SiMe4 adsorbed on a free monolayer of WS2, coverage 0.72 per nm², intact by r2SCAN+rVV10 -> shortest adsorbate-surface H(ads)···S(surf) contact (non-bonded) 3.01 Å